| Compound | Case | Functional | Remark | Result |
|---|---|---|---|---|
| the reaction SiHF* → SiH* + F* on Si-terminated C54-TiSi2(111) | - | RPBE//rev-vdW-DF2 | the surface itself rearranges | energy barrier for the surface reaction from the adsorbed initial state 1.01 eV |
| the reaction Ta(NH)Cl2* → Ta(HCl)NCl* on N-terminated ε-TaN(10-11) | - | optB88-vdW//rev-vdW-DF2 | the same calculation in rev-vdW-DF2 missed its lab check; only an estimate, as no saddle converged; further bonds break past the saddle | energy barrier for the surface reaction from the adsorbed initial state 2.59 eV |
| the reaction Cu(dmap)2* → Cu(CH3N(CH3)CH2CH(CH2)O)(dmap)* + H* on Al-terminated θ-CuAl2(001) precovered with 1.1 dmap per nm² | 1.83 nm² cell, dmap: 1-dimethylamino-2-propoxide | RPBE//rev-vdW-DF2 | the surface itself rearranges | energy barrier for the surface reaction from the adsorbed initial state 1.90 eV; apparent activation energy relative to the gas-phase reactant 0.17 eV |
| decomposition of chemisorbed or physisorbed CH3CH2CH3 to surface-bound CH3CH2CH2 and H on Al/Ni-terminated NiAl(110) | - | r²SCAN+rVV10//rev-vdW-DF2 | the same calculation in rev-vdW-DF2 missed its lab check | energy barrier for the surface reaction from the adsorbed initial state 1.29 eV; apparent activation energy relative to the gas-phase reactant 0.99 eV |
| dissociation of adsorbed CF2 into adsorbed CF and F on Ru(0001) | - | r²SCAN+rVV10//rev-vdW-DF2 | the same calculation in rev-vdW-DF2 missed its lab check | energy barrier for the surface reaction from the adsorbed initial state 0.10 eV |
| dissociation of adsorbed MoOCl into MoCl* and O* on Si-terminated t-MoSi2(112) (tetragonal) | - | RPBE//rev-vdW-DF2 | - | energy barrier for the surface reaction from the adsorbed initial state 1.14 eV |
| reaction SiH3N(CH3)2* → SiH2N(CH3)2* + H* on Co/Si-terminated CoSi(100) precovered with 1.3 iPr-amd per nm² | 1.56 nm² cell, iPr-amd: N,N'-diisopropylacetamidinate | RPBE//rev-vdW-DF2 | it may split as it lands; the reactant is unbound in this method, so this means little | energy barrier for the surface reaction from the adsorbed initial state 0.07 eV |
| dissociation step *CCHCHCHCO → *CHCHCHC + *CO on the (211) facet of Rh | - | rev-vdW-DF2 | this method missed its lab check | energy barrier for the surface reaction from the adsorbed initial state 0.73 eV |